Calculated properties

r²SCAN predicts that MgRh2Sb (Fm-3m) has an interband imaginary permittivity ε″ at 3 eV of 13 and an interband imaginary permittivity ε″ at 5 eV of 8.9. r2SCAN+rVV10 predicts that BaAu2Bi2 (I4/mmm) has an interband imaginary permittivity ε″ at 3 eV of 15 and an interband imaginary permittivity ε″ at 5 eV of 7.6. r²SCAN predicts that tetragonal Zr2Co2Ir2ZnIn (P-4m2) has an interband imaginary permittivity ε″ at 3 eV of 15 and an interband imaginary permittivity ε″ at 5 eV of 11. r²SCAN gives monoclinic silver arsenide (Ag5As) (Cm) an interband imaginary permittivity ε″ at 0.5 eV of 51, an interband imaginary permittivity ε″ at 0.75 eV of 45, an interband imaginary permittivity ε″ at 1 eV of 37, an interband imaginary permittivity ε″ at 1.25 eV of 36, an interband imaginary permittivity ε″ at 1.5 eV of 31 and an interband imaginary permittivity ε″ at 2 eV of 21. r²SCAN gives hexagonal Sr2Pt3Zn6 intermetallic (P-62m) an interband imaginary permittivity ε″ at 3 eV of 7.9 and an interband imaginary permittivity ε″ at 5 eV of 4.2. r²SCAN predicts that monoclinic La2RhAgGa intermetallic (P21/m) has an interband imaginary permittivity ε″ at 3 eV of 12 and an interband imaginary permittivity ε″ at 5 eV of 6.7. r²SCAN predicts that orthorhombic Pd2Cu3Ga8 intermetallic (Cmmm) has an interband imaginary permittivity ε″ at 3 eV of 13 and an interband imaginary permittivity ε″ at 5 eV of 5.9. r²SCAN predicts that monoclinic Mo2Rh5Pt5 intermetallic (C2/m) has an interband imaginary permittivity ε″ at 0.5 eV of 172, an interband imaginary permittivity ε″ at 0.75 eV of 111, an interband imaginary permittivity ε″ at 1 eV of 91, an interband imaginary permittivity ε″ at 1.25 eV of 81, an interband imaginary permittivity ε″ at 1.5 eV of 71 and an interband imaginary permittivity ε″ at 2 eV of 49. r²SCAN predicts that tetragonal Pd4Pt4Ga intermetallic (I4/mmm) has an interband imaginary permittivity ε″ at 0.5 eV of 129, an interband imaginary permittivity ε″ at 0.75 eV of 72, an interband imaginary permittivity ε″ at 1 eV of 50, an interband imaginary permittivity ε″ at 1.25 eV of 35, an interband imaginary permittivity ε″ at 1.5 eV of 26 and an interband imaginary permittivity ε″ at 2 eV of 17. r2SCAN+rVV10 predicts that BiSbAs (C2/m) has an interband imaginary permittivity ε″ at 3 eV of 19 and an interband imaginary permittivity ε″ at 5 eV of 5.6. r²SCAN gives tetragonal Ti5Mn2Ga intermetallic (I4/mmm) an interband imaginary permittivity ε″ at 3 eV of 21 and an interband imaginary permittivity ε″ at 5 eV of 8.4. r²SCAN predicts that Sr2ZnGa3Al4 (P-4m2) has an interband imaginary permittivity ε″ at 0.5 eV of 42, an interband imaginary permittivity ε″ at 0.75 eV of 29, an interband imaginary permittivity ε″ at 1 eV of 19, an interband imaginary permittivity ε″ at 1.25 eV of 19, an interband imaginary permittivity ε″ at 1.5 eV of 20 and an interband imaginary permittivity ε″ at 2 eV of 28. r²SCAN gives tetragonal SrNiGeN (P4/nmm) an interband imaginary permittivity ε″ at 3 eV of 5.7 and an interband imaginary permittivity ε″ at 5 eV of 5.8. r²SCAN gives orthorhombic CaAgIn2 intermetallic (Cmcm) an interband imaginary permittivity ε″ at 3 eV of 13 and an interband imaginary permittivity ε″ at 5 eV of 3.6. r²SCAN gives orthorhombic Cu2PSe3 (Imm2) an interband imaginary permittivity ε″ at 0.5 eV of 5.1, an interband imaginary permittivity ε″ at 0.75 eV of 13, an interband imaginary permittivity ε″ at 1 eV of 7.7, an interband imaginary permittivity ε″ at 1.25 eV of 4.6, an interband imaginary permittivity ε″ at 1.5 eV of 3.5 and an interband imaginary permittivity ε″ at 2 eV of 7.1. r²SCAN predicts that Y4Ni3Pd (Pm) has an interband imaginary permittivity ε″ at 0.5 eV of 48, an interband imaginary permittivity ε″ at 0.75 eV of 51, an interband imaginary permittivity ε″ at 1 eV of 33, an interband imaginary permittivity ε″ at 1.25 eV of 31, an interband imaginary permittivity ε″ at 1.5 eV of 25 and an interband imaginary permittivity ε″ at 2 eV of 19. r²SCAN gives monoclinic Y2Ni2Al intermetallic (C2/c) an interband imaginary permittivity ε″ at 0.5 eV of 77, an interband imaginary permittivity ε″ at 0.75 eV of 57, an interband imaginary permittivity ε″ at 1 eV of 42, an interband imaginary permittivity ε″ at 1.25 eV of 31, an interband imaginary permittivity ε″ at 1.5 eV of 25 and an interband imaginary permittivity ε″ at 2 eV of 17. r²SCAN predicts that tetragonal CaPd2In2 intermetallic (P4/nmm) has an interband imaginary permittivity ε″ at 0.5 eV of 94, an interband imaginary permittivity ε″ at 0.75 eV of 67, an interband imaginary permittivity ε″ at 1 eV of 34, an interband imaginary permittivity ε″ at 1.25 eV of 18, an interband imaginary permittivity ε″ at 1.5 eV of 14 and an interband imaginary permittivity ε″ at 2 eV of 9.6. r²SCAN predicts that tetragonal Mg5Zn4Ga intermetallic (P4/mmm) has an interband imaginary permittivity ε″ at 3 eV of 8.8 and an interband imaginary permittivity ε″ at 5 eV of 1.5. r²SCAN predicts that TaMo (P4/nmm) has an interband imaginary permittivity ε″ at 0.5 eV of 40, an interband imaginary permittivity ε″ at 0.75 eV of 37, an interband imaginary permittivity ε″ at 1 eV of 38, an interband imaginary permittivity ε″ at 1.25 eV of 31, an interband imaginary permittivity ε″ at 1.5 eV of 26 and an interband imaginary permittivity ε″ at 2 eV of 26. r2SCAN+rVV10 predicts that cubic La3Bi intermetallic (Pm-3m) has an interband imaginary permittivity ε″ at 0.5 eV of 83, an interband imaginary permittivity ε″ at 0.75 eV of 61, an interband imaginary permittivity ε″ at 1 eV of 50, an interband imaginary permittivity ε″ at 1.25 eV of 28, an interband imaginary permittivity ε″ at 1.5 eV of 17 and an interband imaginary permittivity ε″ at 2 eV of 12. r²SCAN predicts that monoclinic Ti2Pd2Pt5 intermetallic (C2/m) has an interband imaginary permittivity ε″ at 0.5 eV of 79, an interband imaginary permittivity ε″ at 0.75 eV of 57, an interband imaginary permittivity ε″ at 1 eV of 47, an interband imaginary permittivity ε″ at 1.25 eV of 36, an interband imaginary permittivity ε″ at 1.5 eV of 34 and an interband imaginary permittivity ε″ at 2 eV of 33. r²SCAN predicts that ZrNiRuGa (F-43m) has an interband imaginary permittivity ε″ at 0.5 eV of 42, an interband imaginary permittivity ε″ at 0.75 eV of 40, an interband imaginary permittivity ε″ at 1 eV of 15, an interband imaginary permittivity ε″ at 1.25 eV of 17, an interband imaginary permittivity ε″ at 1.5 eV of 21 and an interband imaginary permittivity ε″ at 2 eV of 19. r²SCAN predicts that TiAu4Zn (C2/m) has an interband imaginary permittivity ε″ at 3 eV of 20 and an interband imaginary permittivity ε″ at 5 eV of 8.0. r2SCAN+rVV10 predicts that monoclinic La6Ge2SiSe3 (C2/m) has an interband imaginary permittivity ε″ at 3 eV of 8.1 and an interband imaginary permittivity ε″ at 5 eV of 7.5. r²SCAN predicts that ZrRu2 (Fd-3m) has an interband imaginary permittivity ε″ at 3 eV of 15 and an interband imaginary permittivity ε″ at 5 eV of 12. r²SCAN predicts that rhombohedral europium copper arsenide (EuCu4As2) (R-3m) has an interband imaginary permittivity ε″ at 3 eV of 12 and an interband imaginary permittivity ε″ at 5 eV of 8.0. r²SCAN predicts that tetragonal Ti2CrNi9 intermetallic (P4/mmm) has an interband imaginary permittivity ε″ at 0.5 eV of 36, an interband imaginary permittivity ε″ at 0.75 eV of 31, an interband imaginary permittivity ε″ at 1 eV of 42, an interband imaginary permittivity ε″ at 1.25 eV of 49, an interband imaginary permittivity ε″ at 1.5 eV of 45 and an interband imaginary permittivity ε″ at 2 eV of 47. r²SCAN gives orthorhombic lanthanum nickel phosphide (La2Ni3P) (Fmmm) an interband imaginary permittivity ε″ at 3 eV of 11 and an interband imaginary permittivity ε″ at 5 eV of 6.6. r²SCAN predicts that tetragonal HfNb2Zn intermetallic (P4/mmm) has an interband imaginary permittivity ε″ at 3 eV of 20 and an interband imaginary permittivity ε″ at 5 eV of 8.9. r²SCAN predicts that tetragonal Y2CoZn intermetallic (P4/mmm) has an interband imaginary permittivity ε″ at 3 eV of 13 and an interband imaginary permittivity ε″ at 5 eV of 7.7. r²SCAN predicts that tetragonal Ag6ZnIn intermetallic (P4/mmm) has an interband imaginary permittivity ε″ at 3 eV of 3.7 and an interband imaginary permittivity ε″ at 5 eV of 3.5.